We ran r²SCAN on Mg segregated to the coincidence interface between Ru(0001) and Ta-terminated TaN(0001) in the WC structure (most stable site, solute coverage 1 atom per 1.01 nm², 16:13 coincidence cell, 13.9° rotation, TaN strained 2.2% and 2.2%) (remark: an idealized interface, with no sites tried inside the TaN) and found that its nearest Ru neighbor distance of the Mg solute is 2.65 Å, its Bader charge of the Mg solute is 1.60 e and its volume of the Voronoi polyhedron around the Mg solute is 14.3 Å³.